First-principles data

Calculations on HfNb2N3 (hafnium niobium nitride) [I4/mmm] with SevenNet-0 (machine-learned potential) yield a heat of formation of -1.3 eV per atom.
Calculations on GeY3SbS7 [P3m1] with vdW-DF-cx (remark: doubtful: it includes the strain energy of another functional's geometry) yield a heat of formation of -1.6 eV per atom.
Calculations on InGaS2 (indium gallium sulfide) [I4/mcm] (initial space group P4/ncc) with rev-vdW-DF2 yield a heat of formation of -0.7 eV per atom.
With rev-vdW-DF2, we obtain for Sb4PI [P4mm] a heat of formation of 0.1 eV per atom.